Computed values

Crystal; Space group; Case; Theory; Remark; Result
SnSi4; Cm; -2.4% biaxial strain in the (001) plane; MACE-MPA-0 (machine-learned potential); -; "elastic strain energy 12.37 meV atom⁻¹; average in-plane stress (tensile positive) -3.574 GPa"
chromium vanadate (CrVO₄); #109; -; WC; -; magnetic moment per atom 0.50 μB/atom
RhCu3Al8; C2; +1.2% biaxial strain in the (001) plane; LDA; -; "density of states within about 0.4 eV of the Fermi energy 0.364 states/eV per atom; elastic strain energy 1.622 meV atom⁻¹; average in-plane stress (tensile positive) 1.407 GPa"
SnSi7C8; Pm; +2.25% shear strain between [010] and [001]; GFN1-xTB (tight binding); -; "directionally averaged hole effective mass (harmonic mean) 1.141 m₀; elastic strain energy 1.866 meV atom⁻¹; tangential stress 2.309 GPa"
AgHgAsS₃; #9; -; SCAN; -; average electron effective mass 0.54 m₀
Cd₃SnSe₃Te; #156; constrained to the Cd₃ZnSe₃Te lattice; r²SCAN; without LO-TO splitting; top zone-centre optical mode 217 cm⁻¹
Co2WTeO8; P2; -; GGA-PBE; -; maximum atom-resolved spin moment 2.589 μB
TaMnB₂; #38; +0.75% (010) biaxial strain; vdW-DF-C09; -; magnetic moment per atom 0.41 μB/atom
Ir₃Cd₃AlAs; #25; -; SevenNet-0 (machine-learned potential); doubtful: it relaxed to a cell whose proportions differ from the given one's by over 8%; formation enthalpy -0.10 eV atom⁻¹
Sn₂GeTe₃; #164; sheared by +1.8% between the [11̄00] and [112̄0] axes; vdW-DF-cx; doubtful: the gap is so narrow that the bands may be crossed or inverted; theoretical lowest direct band-gap energy E_dir 0.154 eV
PbSnNF; -; freestanding sheet, biaxially strained in plane by -2.4%; PET-OMat-S (machine-learned potential); doubtful: it relaxed to a cell whose proportions differ from the given one's by over 8%; "elastic strain energy 7.500 meV atom⁻¹; average in-plane stress (tensile positive) -1.454 N/m"
In₄Sb₂AsP; #111; -; GGA-PBE; -; formation enthalpy -0.14 eV atom⁻¹